DFT results

Formula	Symmetry	System	Theory	Remark	Surface formation energy [J/m^2]
LiMgMnIn12Al2As16 (1 3 1) surface	Fmm2, no. 42	-	r²SCAN+rVV10	-	0.9
Li2MgNi3O8 (0001) surface	R-3m, no. 166	without spin polarization	r2SCAN	-	1.3
AlB2-type MgB2 (10-11) surface	-	-	r2SCAN	-	1.9
Y2Zn	Pnma	(102) surface	r2SCAN	-	1.3
Co2VAl (2 1 1) surface	Fm-3m, no. 225	-	r2SCAN	-	3.0
KWO3	Pm-3m	(210) surface	r2SCAN	-	1.3
InGa4As5 (0 0 1) surface	P2_1, no. 4	-	r²SCAN+rVV10	-	0.7
Lu2Zr3C2O4 (0001) surface	P-3m1, no. 164	-	r2SCAN	-	0.5
TlV4S8 (10-17) surface	R3m, no. 160	-	r2SCAN	-	0.2
Mn2Fe7Si3 (1 0 0) surface	P-1, no. 2	-	r2SCAN	-	1.8
ZrRe2 (0001) surface	R-3m, no. 166	-	r2SCAN	-	2.9
Cs8TlPb8Br23	Cm	(21-1) surface	r²SCAN+rVV10	perhaps lowered by a distortion	0.3
Ir2Si2O7 (1 1 1) surface	C2/m, no. 12	-	r2SCAN	-	1.3
chalcopyrite ZnSiN2 (1 1 0) surface	-	-	r2SCAN	-	2.3
TaNbW2	Fm-3m	(211) surface	r2SCAN	-	3.3
Cu2AuPS4 (1 0 1) surface	I-42m, no. 121	-	r²SCAN+rVV10	-	0.4